With PBEsol, we obtain for Si on Ga's site in zinc-blende GaSb [F-43m] (charge +1) (remark: the host's gap nearly or wholly closes in this functional) a stretching force constant between silicon and each of its 4 nearest antimony atoms of 5.3 eV/Å².